Calculated properties

According to HSE06, CuTa2O6 (Imm2) has a largest atomic spin magnetic moment of 0.754 μB.
At the LDA level, Sc8Au6InSn (C2/m) shows a density of states within about 0.4 eV of the Fermi energy of 0.883 states/eV per atom.
At the HSE06 level, NbTi₄Ge₃(101) surface (I4/mcm) (6.8 Å film) shows a theoretical Eg of 0.00 eV.
At the r2SCAN+D3(BJ)-ATM level, In₄Cu₂Au (P1̄) shows a theoretical Eg of 0.00 eV.
At the PBEsol+DMFT level, CoPd2PtSe6 (R-3) shows a largest lasting magnetic moment of any d shell in the paramagnetic regime of 0.296 μB, a largest instantaneous d-shell magnetic moment of 1.429 μB and a QP mass enhancement of 1.169.
According to PBEsol, Ru₂FeCr₁₂ (I4/m) has an atomic volume of 11.4 Å3/atom.
According to MGGAC, ScSrSb(100) surface (P4/nmm) (6.8 Å film) has an electron affinity of 3.43 eV.
According to HISS, ordered Cd₀.₆Zn₀.₄S₀.₆Se₀.₄(100) surface (Imm2) (6.0 Å film) has a theoretical smallest direct gap of 2.759 eV.
According to SCAN, the neutral point defect Ti_Ni (site 1 of 4) in Ni₄MoTi₃Si₄ (Pm) (24-atom cell, from the pure elements) (remark: doubtful: it includes the strain energy of another functional's geometry) has a ΔEf of 1.52 eV.
According to LDA, the point defect W_Al in zinc-blende aluminum phosphide (1 in 27) (remark: doubtful: the moment doesn't fit the electron count, so bands are partly filled on this k-mesh) has a M_tot per cell of 1.743 μB and a largest atomic spin magnetic moment of 1.024 μB.
According to PBEsol, CrV₅(101̄0) surface (P6₃/mmc) (12.8 Å film) has a surface energy σ of 2.82 J/m^2.
At the HSE12 level, Pd₂Pt₅Mg(100) surface (I4/mmm) (5.8 Å film) (remark: doubtful: the k-mesh, or the interpolation on it, may be too coarse) shows a density of states within about 0.2 eV of the Fermi energy of 0.610 states/eV per atom.
At the r2SCAN+D3(BJ) level, the neutral point defect v_Sb (site 4 of 4) in Sb₄Te₂Se (C2/m) (42-atom cell) shows an average outward displacement of the defect's nearest neighbors of 0.044 Å and a largest displacement magnitude among host-lattice atoms of 0.261 Å.
According to rev-vdW-DF2, PdRb₂Br₄Cl₂(101) surface (I4/mmm) (11.8 Å film) (remark: doubtful: it includes the strain energy of another functional's geometry) has a surface energy σ of 0.17 J/m^2.
According to HSE06, AlCsSe₂(001) surface (C2/c) (11.1 Å film) has an electron affinity of 2.23 eV.
At the PBEsol level, ordered TiTa₀.₅Nb₀.₅O₄ (Immm) (remark: doubtful) shows a Hill shear modulus of 93.95 GPa, an E_Hill of 247.9 GPa, a Poisson's ratio (Voigt–Reuss–Hill average) of 0.320, a speed of sound (longitudinal, polycrystalline) of 7.537 km/s, an isotropic aggregate VS of 3.881 km/s and a θD from the mean sound velocity of 581.1 K.
At the MACE-MPA-0 (machine-learned potential) level, Al₂Ni₂Co (R3̄m) shows a bulk modulus of 153 GPa.
At the MS1 level, strontium chromate(001) surface (I4₁/a) (12.3 Å film) shows an electron affinity of 4.36 eV.
According to PBEsol, ScPt5Zn4 (P4/mmm) has a lowest zone-center optical phonon frequency (negative if imaginary) of 43.13 cm-1.
At the vdW-DF3-opt1 level, As₂PS₆ (P3̄1m) shows an atomic volume of 20.2 Å3/atom.
At the HSE06 level, the neutral point defect Rh_Zn in ordered Mg₀.₅Zn₀.₅Rh₂Ga (P4/mmm) (32-atom cell, from the pure elements) (remark: doubtful: it includes the strain energy of another functional's geometry) shows a ΔEf of 1.88 eV.
According to MS-B86bl, the (001) surface of TiVN (P21/c) (8.6 Å film) has a density of states within about 0.2 eV of the Fermi energy of 0.732 states/eV per atom.
At the HSE06 level, a neutral Nb vacancy (site 1 of 8) in Nb4AsP3 (Cm) (32-atom cell, from the pure elements) (remark: doubtful: it includes the strain energy of another functional's geometry) shows a ΔEf of 4.90 eV.
At the MS-PBEl level, a neutral As vacancy (site 3 of 3) in In5AlAs6 (P31m) (36-atom cell, from the pure elements) (remark: doubtful: it includes the strain energy of another functional's geometry) shows a ΔEf of 2.34 eV.